When C on O's site next to interstitial Cu in monoclinic HfO2 (space group P21/c) (charge 0, spin 1/2, on the O site with 4 Hf at a mean 2.20 Å, about C1 symmetry, nucleus: Hf with 6 O at 2.04 to 2.25 Å and 1 C at 2.33 Å, 2.33 Å from the atom with the most spin) is calculated with r2SCAN on HSE06 geometries (remark: hardly checked against measurements for such a metal; the isotropic part lacks core polarization), the ¹⁷⁷Hf Fermi contact hyperfine interaction is 86.5 MHz and the dipolar ¹⁷⁷Hf hyperfine coupling constant T (A∥ = a_iso + 2T) is 13.1 MHz.
When the Hf_La–V_O pair in hexagonal La2O3 (space group P-3m1, trigonal) (charge -3, spin 1, on the O site with 4 La at a mean 2.39 Å, about Cs symmetry, nucleus: Hf with 3 O at 2.04 Å, part of the defect, 3.44 Å from the atom with the most spin) is calculated with DD-PBE0 on HSE06 geometries (remark: hardly checked against measurements for such a metal; the ground state is unsure; the isotropic part lacks core polarization), the ¹⁷⁷Hf Fermi contact hyperfine interaction is -76.6 MHz and the dipolar ¹⁷⁷Hf hyperfine coupling constant T (A∥ = a_iso + 2T) is -3.25 MHz.
When Mg on Hf's site next to W on Hf's site in HfZrO4 (space group Pc) (polar orthorhombic phase, Hf and Zr in alternate (001) planes, charge +1, spin 1/2, about C1 symmetry, nucleus: Hf with 7 O at 2.02 to 2.28 Å, 2.28 Å from the atom with the most spin) is calculated with DD-PBE0 on HSE06 geometries (remark: the isotropic part lacks core polarization), the ¹⁷⁷Hf Fermi contact hyperfine interaction is -14.4 MHz and the dipolar ¹⁷⁷Hf hyperfine coupling constant T (A∥ = a_iso + 2T) is -0.82 MHz.
We ran DD-PBE0 on HSE06 geometries on La on Hf's site next to a vacancy of O in HfSiO4 (space group I41/amd) (charge -2, spin 1/2, about Cs symmetry, nucleus: Hf with 8 O at 2.09 to 2.35 Å, 3.54 Å from the atom with the most spin) (remark: hardly checked against measurements for such a metal; the orbital term is left out, and may be large; the isotropic part lacks core polarization) and found that its ¹⁷⁷Hf Fermi contact hyperfine interaction is 10.4 MHz and its dipolar ¹⁷⁷Hf hyperfine coupling constant T (A∥ = a_iso + 2T) is -0.35 MHz.